Crystal & Case & Theory & Remark & Result \\
\hline
amorphous silicon oxycarbide with 9% C and no H (modelled as Si42C10O64) & one CH4 molecule, at one cell's lowest site, centred 3.35 Å from the nearest atom of the undisturbed glass, closest contact H to O 3.01 Å, at rest & r²SCAN+rVV10 & the glass is a bond-switching model & harmonic wavenumber of the guest with the glass held still (highest mode) 3120 cm-1; harmonic wavenumber of the guest with the glass held still (2nd highest mode) 3120 cm-1; harmonic wavenumber of the guest with the glass held still (3rd highest mode) 3110 cm-1; harmonic wavenumber of the guest with the glass held still (4th highest mode) 3000 cm-1; harmonic wavenumber of the guest with the glass held still (5th highest mode) 1540 cm-1; harmonic wavenumber of the guest with the glass held still (6th highest mode) 1540 cm-1 \\
(411) twin boundary in θ-CuAl2 & - & LAK + Landauer transport & the same calculation in r2SCAN missed its lab check on pure metals' clean boundaries; may include another fault beside the boundary & specific resistance 0.972 fΩ m²; mean electron reflection probability 47.1 %; Landauer conductance per area 0.4846 ×10¹⁵ S/m² \\
amorphous mixed oxide of indium, gallium and zinc in the atomic proportions 1:2:1 & O atom (bonded to 1 In and 2 Ga at 1.86 to 2.24 Å), defect-free, quenched sample 2 & LAK on r²SCAN geometries & such values missed their lab check; a learned potential made the glass & quadrupole coupling C_Q of ¹⁷O 4.32 MHz \\
tetragonal (P42/nmc) Hf0.5Zr0.5O2 with Gd on 12.5% of the cation sites, Ti on 6.25% of the cation sites and compensating vacancies on 3.12% of the O sites & stress-free, one quasi-random Hf13Zr13Gd4Ti2O62 cell & r²SCAN & not checked against measurements; the tetragonal cell is distorted, and is tetragonal only on average & shortest edge of the pseudocubic cell 5.118 Å; middle edge of the pseudocubic cell 5.137 Å; longest edge of the pseudocubic cell 5.218 Å \\
underdense amorphous InGaZnO$_4$ of density 5.24 g/cm³ & O atom (neighbours Ga at 1.87 Å (which has 4 O), Ga at 1.91 Å (5 O), In at 2.14 Å (4 O); 3.65 Å from the defect) at an O vacancy (charge 0; the missing O was bonded to 2 In and 2 Zn; nearest metals In at 2.1 Å, In at 2.1 Å, Zn at 2.5 Å, Zn at 2.6 Å and Ga at 3.7 Å) & r²SCAN with half a core hole & such values missed their lab check; a learned potential made the glass; includes a lasting rearrangement of the glass & shift of the onset of the O K-edge absorption (relative to the same atom without the defect) 0.65 eV; shift of the centroid of the O K-edge absorption (relative to the same atom without the defect) 0.61 eV \\
interstitial H near the interface of ZrO2/SiO2 on Si(001) & 6.5 Å into the Si from interface 1, the upper (001) face of Si against SiO2, bonded to 2 Si at charge +1, bonded to 1 Si at charge -1 & HSE06 & one site in one model; its depth differs with its charge; this method missed its lab check & effective correlation energy U (charge 0) -0.23 eV \\
H-terminated Si(110) except at the reaction site & reaction I* + H* → HI(g) (recombinative desorption) at two bonded surface atoms (Ge-I and Ge-H), 1.25 nm² cell & r²SCAN+rVV10 & this method missed its lab check on barriers & activation barrier 2.05 eV; reverse barrier (from the adsorbed products) 0.03 eV; overall barrier (largest rise from any state to a later one, desorption included) 2.45 eV \\
the third transition state in the aqueous cleavage of the B-N bond of B(OH)2-NHB(NH2)2 (a cluster model of boron nitride) by water (helped by H3PO4) & 3 further explicit waters, etchant at 1 mol/L, associative path; at this point: B-N breaks & B3LYP-D4/C-PCM & - & B-N distance (bond to the leaving group) 1.954 Å; magnitude of the imaginary frequency 229 cm-1 \\